DFT results

PBE predicts that ordered Mg0.5Zn0.5Se [P3m1] (remark: doubtful: it includes the strain energy of another functional's geometry) has a formation energy of -0.96 eV/atom.

PET-OMat-S+D3(BJ) (machine-learned potential) predicts that In2AlGaSe2Te2 [Pm] has a formation energy of -0.39 eV/atom.

optB86b-vdW gives delta-NW [P-6m2] (remark: doubtful: it includes the strain energy of another functional's geometry) a formation energy of -0.30 eV/atom. Experiment gives NW (P-6m2) a formation enthalpy of -24.5 kJ/mol (δ, WC-type, 298 K).

PBEsol predicts that tin lead sulfide (Sn3PbS4) [Pm-3m] has a formation energy of -0.48 eV/atom.

MACE-MPA-0 (machine-learned potential) predicts that indium gallium sulfide (In2GaS4) [P3m1] (remark: doubtful: it includes the strain energy of another functional's geometry) has a formation energy of -0.52 eV/atom.

MACE-MPA-0 (machine-learned potential) predicts that hafnium titanium tantalum silicide (HfTiTa2Si8) [Cm] has a formation energy of -0.47 eV/atom.

revPBE gives CGe4Si14Sn [P1] (remark: doubtful: it includes the strain energy of another functional's geometry) a formation energy of 0.13 eV/atom.

LDA gives calcium magnesium sulfide (CaMgS2) [R-3m] a formation energy of -2.06 eV/atom.

PET-OMat-S (machine-learned potential) predicts that intermetallic SrCa5 [C2/m] has a formation energy of 0.01 eV/atom.

PBEsol predicts that a 2D form of NbSSe4Te3W3 has a formation energy of -0.49 eV/atom.

PBEsol gives W3MoSTe7 [Pm] (remark: doubtful: it includes the strain energy of another functional's geometry) a formation energy of -0.18 eV/atom.

SevenNet-l3i5+D3(BJ) (machine-learned potential) predicts that In3GaSe3S [Pm] has a formation energy of -0.52 eV/atom.

PET-OMAD-S (machine-learned potential) predicts that CNNb2 [Imm2] has a formation energy of -0.99 eV/atom.

rSCAN gives yttrium scandium boride (YSc3B8) [P6/mmm] (remark: doubtful: it includes the strain energy of another functional's geometry) a formation energy of -0.83 eV/atom.

BLYP predicts that tantalum ruthenium oxide (TaRuO4) [Pmmm] (remark: doubtful: it includes the strain energy of another functional's geometry) has a formation energy of -1.99 eV/atom.

PBEsol gives ordered Ta0.5Nb0.5C [R-3m] a formation energy of -0.66 eV/atom.

PBE predicts that Li2CuW2O8 [P-1] has a formation energy of -1.96 eV/atom.

PET-OMat-S (machine-learned potential) predicts that WCoSi [Pnma] has a formation energy of -0.41 eV/atom.

PBE+D3(BJ) predicts that tungsten titanium selenide (WTiSe4) [Pmma] has a formation energy of -0.72 eV/atom.

LDA gives Sb3GaSeS3Te2 [Cm] (remark: doubtful: it includes the strain energy of another functional's geometry) a formation energy of -0.25 eV/atom.

LDA predicts that WMoO4 [Cm] (remark: doubtful: it includes the strain energy of another functional's geometry) has a formation energy of -2.28 eV/atom.

r²SCAN+rVV10 gives a 2D form of ordered BiBr0.5I2.5 [Cm] (layer count 1) (remark: doubtful: it includes the strain energy of another functional's geometry) a formation energy of -0.78 eV/atom.

r²SCAN predicts that zinc-blende Si0.5Ge0.5 (remark: doubtful: it includes the strain energy of another functional's geometry) has a formation energy of 0.03 eV/atom.

SevenNet-0 (machine-learned potential) gives Cd3F2Br2Cl2 [Fmmm] a formation energy of -1.32 eV/atom.